Crystal & System & Theory & Remark & Thermochemical threshold at 0 K [eV] \\
\hline
gas-phase dissociative ionization e⁻ + IMe → C4H5N2⁺ (SMILES C[N+]1=[C-][N]C=C1) + CH3 + 2 e⁻ & parent molecule: 1,3-dimethylimidazol-2-ylidene & B2GP-PLYP-D3(BJ)//ωB97X-D3(BJ) & this method's mean absolute error is over its lab check's limit & 11.72 \\